Simulation summary

Calculations on As_Ga near the Al2O3/As-terminated GaAs(001) interface (GaAs side of interface 2, 8.1 Å in, lower (001) face of GaAs with As termination against Al2O3, 4 As first neighbours) with HISS (remark: one site in one model; shallow levels aren't counted) yield a charge state with minimum formation energy at the GaAs VBM of 2 e and a q (EF at GaAs CBM) of 0.00 e.